ZnSe (F-43m) with Sb on 6.25% of the Se sites (1.4×10²¹ cm⁻³), periodic array of neutral dopants, at the undoped r2SCAN lattice, no spin-orbit coupling
functional: TASK on r2SCAN geometries
remark: not checked against measurements; its carriers are neither clearly free nor bound
conduction-band shift ΔEc relative to the undoped crystal, aligned at the host cores: 0.194 eV
retained spectral weight at the conduction band minimum (CBM): 95 %
Sb character of the CBM: 2.6 %
minority-spin CBM minus majority-spin CBM: 0.010 eV

heavily manganese-doped GaN (P63mc, 2.78% of the gallium replaced, 1.2×10²¹ dopant atoms/cm³), periodic dopant array, charge state q = 0, cell fixed to the undoped r2SCAN lattice, local symmetry 3m, no SOC
functional: TASK on r2SCAN geometries
remark: not checked against measurements
conduction-band shift ΔEc relative to the undoped crystal, aligned at the host cores: 0.055 eV
retained spectral weight at the conduction band minimum (CBM): 99 %
Mn character of the CBM: 0.4 %
minority-spin CBM minus majority-spin CBM: 0.033 eV

P-3m1 HfS2 doped with 1.7×10^21 cm^-3 V on Hf sites (11.1% substitution), neutral dopants periodically arranged in the layered bulk, cell fixed to the undoped r2SCAN+rVV10 one, spin-orbit interaction omitted
functional: LAK on r2SCAN+rVV10 geometries
remark: not checked against measurements
conduction-band shift ΔEc relative to the undoped crystal, aligned at the host cores: 0.010 eV
retained spectral weight at the conduction band minimum (CBM): 55 %
V character of the CBM: 35 %
minority-spin CBM minus majority-spin CBM: -0.403 eV